BaAgPSe4 [I-4], on the lattice of BaAgPS4 by DFT-PBEsol (remark: doubtful: it relaxed to a cell whose proportions differ from the given one's by over 8%) -> mean electron effective mass 1.34 electron masses
BaPdS2 [Cmcm], -3% biaxial strain in the (001) plane by DFT-PBEsol (remark: doubtful) -> mean electron effective mass 0.53 electron masses